compound & theory & result \\
\hline
F-43m GaP(110) on Pnna BiTaO4(010) & r2SCAN+rVV10 & work of separation W$_{sep}$ 0.457 J/m2; shortest interatomic distance across the interface 1.88 Å; interface dipole Δ 1.83 eV \\
TaN (11-20) [P-6m2]/D8m W$_{5}$Si$_{3}$ (100) interface & r2SCAN+rVV10 & work of separation W$_{sep}$ 2.78 J/m2; shortest interatomic distance across the interface 2.02 Å; ΔΦ (TaN relative to W$_{5}$Si$_{3}$) 0.361 eV \\
tetragonal Ti$_{5}$Si$_{4}$ (101)/fluorite-type PtIn$_{2}$ (110) interface & r2SCAN+rVV10 & work of separation W$_{sep}$ 2.53 J/m2; shortest interatomic distance across the interface 2.41 Å; ΔΦ (Ti$_{5}$Si$_{4}$ relative to PtIn$_{2}$) -0.00824 eV \\
cubic NiAl (110)/cubic NbO (100) interface & r2SCAN+rVV10 & work of separation W$_{sep}$ 3.36 J/m2; shortest interatomic distance across the interface 2.44 Å; ΔΦ (NiAl relative to NbO) 1.49 eV \\